Q: What does r2SCAN give for tetragonal PaIr₂B₂C (I4/mmm, #139)?
A: The volume is 12.5 Å³ per atom.

Q: What does rev-vdW-DF2 give for orthorhombic In₂NbMoS₄ (Pmm2, #25)?
A: The volume is 20.6 Å³ per atom.

Task: estimate the r2SCAN result for cubic Ca₂CuH₆ (Fm3̄m, #225).
Answer: volume 9.6 Å³ per atom

Q: What does r2SCAN+rVV10 give for monoclinic Na₂H(OH) (P2₁/m, #11)?
A: The volume is 11.5 Å³ per atom.